We ran PBEsol on Be2 Cd1 S4 Zn1 in Pm and found that its static relative permittivity is 8.8. When As1 Cs1 Mg4 P2 in P4/mmm is calculated with SG4 (remark: doubtful), the static relative permittivity is 13.6. When LiNbO3-type ZnGeO3 in R3c (shear strain of +3.6% between the [1-100] and [11-20] directions) is calculated with r²SCAN, the static relative permittivity is 18.1. We ran PBEsol on In1 Li1 S1 Se1 in I212121 (-1.5% [100] uniaxial strain) and found that its static relative permittivity is 8.7. We ran PBEsol on Cs3WO3F3 in R3 and found that its static relative permittivity is 9.4. We ran PBEsol on Be5CdTe6 in P31m and found that its static relative permittivity is 9.2. When YNbO4 in I41/amd (+1.5% shear strain between [100] and [001]) is calculated with r²SCAN, the static relative permittivity is 12.6. We ran PBEsol on F6 Pd1 Tl2 in Fm-3m (remark: doubtful: two programs disagree under PBEsol) and found that its static relative permittivity is 16.1.